First-principles data

compound & space group & case & functional & volume [Å³ per atom] \\
\hline
Ba2BiTaO6 & Pmm2 & +3% biaxial strain in the (100) plane & PET-OMAD-S (machine-learned potential) & 18.2 \\
Cd1 Hg1 Te2 & P3m1, no. 156 & - & DFT (PBEsol) & 34.2 \\
Co2 Mo1 Ti3 & Fmm2, no. 42 & - & SevenNet-0 (machine-learned potential) & 14.5 \\
Al1 La2 O6 Ru1 & P4/mmm, no. 123 & - & MACE-MPA-0 (machine-learned potential) & 11.9 \\